Q: What does PBEsol give for a (11-20) slab of Ge4Si3C in R3m (7.5 Å film)?
A: The vacuum work function is 4.7 eV.

Task: estimate the revPBE result for a (101) slab of CoNiSi4 in P4/mmm (12.3 Å film).
Answer: vacuum work function 4.8 eV

Q: What does PW91 give for a (11-20) slab of FeMo2 in P-3m1 (8.7 Å film)?
A: The vacuum work function is 4.3 eV.

Q: What does r2SCAN give for the (100) surface of SnSiO4 in C2 (5.0 Å film)?
A: The vacuum work function is 7.4 eV.

Task: estimate the PBE result for a (10-10) slab of CoPd in R-3m (6.1 Å film).
Answer: vacuum work function 4.8 eV

Q: What does PBE give for a (001) slab of B20 PtAl in P213 (9.8 Å film)?
A: The vacuum work function is 4.5 eV.

Task: estimate the PBEsol result for a (110) slab of ordered Ta0.25Nb0.75 in Fm-3m (9.3 Å film).
Answer: vacuum work function 4.7 eV

Q: What does MS2 give for the neutral V_Al defect (site 3 of 4) in a sheet of ordered AlTe0.5Se0.125S0.375 (32-atom cell) (remark: doubtful)?
A: The vacuum work function is 5.0 eV.

Task: estimate the PBEsol result for the (111) surface of L12 FeNi3 in Pm-3m (8.1 Å film).
Answer: vacuum work function 5.2 eV

Task: estimate the r2SCAN result for a (010)-cut slab of PdAuSn8 (about 12 Å thick (on the ordered crystal's own axes)).
Answer: vacuum work function 4.1 eV

Task: estimate the PBEsol result for a (100) slab of GdNiSi in P4/nmm (8.0 Å film).
Answer: vacuum work function 3.3 eV

Q: What does PBE give for a (11-20) slab of LaNi2Si in R-3m (6.0 Å film)?
A: The vacuum work function is 3.6 eV.